{"formula": "Sc3InN4", "sg": "C2/m", "case": "-1% biaxial strain in the (001) plane", "xc": "revPBE", "hole effective mass (harmonic mean over directions) [m_0]": 0.593}
{"formula": "NbO5Ta", "sg": "P2/m", "case": "+1.5% shear, axes [001] and [010]", "xc": "r²SCAN", "hole effective mass (harmonic mean over directions) [m_0]": 1.727, "E(ε) − E(0) [meV atom⁻¹]": 0.198, "shear stress [GPa]": 0.645}
{"formula": "M'-type lutetium tantalate", "case": "+3% biaxial (001) strain at constant perpendicular cell length", "xc": "GGA-PBEsol", "hole effective mass (harmonic mean over directions) [m_0]": 3.019, "E(ε) − E(0) [meV atom⁻¹]": 17.38, "half-trace of the in-plane stress tensor (compression negative) [GPa]": 7.552}
{"formula": "CsH2Rb", "sg": "P4/mmm", "xc": "GGA-PBE", "hole effective mass (harmonic mean over directions) [m_0]": 0.504, "Hill shear modulus [GPa]": 7.42, "isotropic Young's modulus in the Voigt–Reuss–Hill (VRH) scheme [GPa]": 18.62, "stiffness matrix element C11 [GPa]": 43.24, "stiffness matrix element C12 [GPa]": -2.86}
{"formula": "BiCl6Cs2Li", "sg": "P4/mmm", "xc": "PBEsol+D3(BJ)", "hole effective mass (harmonic mean over directions) [m_0]": 2.110}
{"formula": "BaTiO2S", "sg": "P4/mmm", "xc": "GGA-PBE", "hole effective mass (harmonic mean over directions) [m_0]": 0.629}
{"formula": "rubidium silver bismuth chloride", "sg": "Fm-3m", "xc": "GGA-PBEsol", "hole effective mass (harmonic mean over directions) [m_0]": 0.376}
{"formula": "Hg2Te3Zn", "sg": "C2", "case": "uniaxial strain ε = +0.5% along [100]", "xc": "LDA", "remark": "doubtful", "hole effective mass (harmonic mean over directions) [m_0]": 0.486}
{"formula": "AsCl3Sr3", "sg": "Pm-3m", "case": "fixed Sr3PCl3 cell", "xc": "PBE+D3", "hole effective mass (harmonic mean over directions) [m_0]": 0.355}
{"formula": "BST50", "sg": "Amm2", "xc": "GGA-PBE", "remark": "doubtful", "hole effective mass (harmonic mean over directions) [m_0]": 1.243}
{"formula": "AlN4Sc2Y", "sg": "I-4m2", "xc": "GGA-PBEsol", "hole effective mass (harmonic mean over directions) [m_0]": 0.318}
{"formula": "Ca2HfO6Zr", "sg": "P4/mmm", "xc": "mBJ", "remark": "doubtful", "hole effective mass (harmonic mean over directions) [m_0]": 1.550}
{"formula": "S4Se2W3", "case": "2D sheet, ε_biax = +1.2% in plane", "xc": "GFN1-xTB (tight binding)", "remark": "doubtful", "hole effective mass (harmonic mean over directions) [m_0]": 1.134}
{"formula": "AlGa2N4Sc", "sg": "P-42m", "case": "+1% equibiaxial strain in (001)", "xc": "GGA-PBEsol", "hole effective mass (harmonic mean over directions) [m_0]": 1.671, "E(ε) − E(0) [meV atom⁻¹]": 1.398, "half-trace of the in-plane stress tensor (compression negative) [GPa]": 1.942}
{"formula": "S3SeSn2", "sg": "Cm", "xc": "r2SCAN+rVV10", "hole effective mass (harmonic mean over directions) [m_0]": 0.806}
{"formula": "HgSe6Zn5", "sg": "Pm", "xc": "GGA-PBEsol", "hole effective mass (harmonic mean over directions) [m_0]": 0.175}
{"formula": "B-Nb2O5", "sg": "C2/c", "case": "+0.8% uniaxial strain along [010]", "xc": "r²SCAN", "hole effective mass (harmonic mean over directions) [m_0]": 3.700}
{"formula": "Pb3S3Se2Zn2", "sg": "R3m", "case": "fixed Cd3Zn2S3Se2 cell", "xc": "revTPSS", "remark": "doubtful: a control may not isolate what it is meant to, or may not be quite as described", "hole effective mass (harmonic mean over directions) [m_0]": 0.659}
{"formula": "Ba3ZrHf2O9", "sg": "P4/mmm", "case": "+0.5% biaxial strain in the (001) plane", "xc": "GGA-PBE", "remark": "doubtful", "hole effective mass (harmonic mean over directions) [m_0]": 1.197}
{"formula": "MnO3Zn", "sg": "I4/mcm", "xc": "GGA-PBEsol", "remark": "doubtful: the gap is so narrow that the bands may be inverted", "hole effective mass (harmonic mean over directions) [m_0]": 2.245}
{"formula": "cubic Na3Sb", "sg": "Fm-3m", "xc": "BLYP", "hole effective mass (harmonic mean over directions) [m_0]": 0.119}
{"formula": "Ge3N8Si3", "sg": "Cc", "case": "+1.5% biaxial (001) strain at constant perpendicular cell length", "xc": "r²SCAN", "remark": "doubtful", "hole effective mass (harmonic mean over directions) [m_0]": 1.461}
{"formula": "Br4CuNa3", "sg": "P-43m", "xc": "PW91", "remark": "doubtful", "hole effective mass (harmonic mean over directions) [m_0]": 4.591}
{"formula": "Al3As3GaSb", "sg": "Ima2", "xc": "PBE+D3(BJ)", "hole effective mass (harmonic mean over directions) [m_0]": 0.190}
{"formula": "Ge5Si3", "sg": "Cm", "xc": "GGA-PBEsol", "hole effective mass (harmonic mean over directions) [m_0]": 0.114}
{"formula": "HfSe4Zr", "case": "2D sheet, ε = +3% along the shortest lattice translation, zero transverse strain", "xc": "LDA", "hole effective mass (harmonic mean over directions) [m_0]": 0.155}
{"formula": "Al2As3GaInSb", "sg": "P1", "case": "58% unlike-species pairs, P1 ordering", "xc": "LDA", "hole effective mass (harmonic mean over directions) [m_0]": 0.085}
{"formula": "Pb3S2Se", "sg": "I4/mmm", "xc": "GGA-PBEsol", "hole effective mass (harmonic mean over directions) [m_0]": 0.135}
{"formula": "Rb4HCl3", "sg": "Imma", "xc": "GGA-PBEsol", "hole effective mass (harmonic mean over directions) [m_0]": 2.485, "relative energy vs. P4/mmm ordering [meV atom⁻¹]": -1.787}
{"formula": "AlB2InN4", "sg": "Pm", "case": "+1% equibiaxial strain in (010)", "xc": "r²SCAN", "remark": "doubtful", "hole effective mass (harmonic mean over directions) [m_0]": 0.590}
{"formula": "GeSi10Sn", "sg": "Cm", "xc": "GGA-PBE", "hole effective mass (harmonic mean over directions) [m_0]": 0.197}
{"formula": "AlGa4In2N7", "sg": "Imm2", "xc": "GGA-PBEsol", "hole effective mass (harmonic mean over directions) [m_0]": 0.374}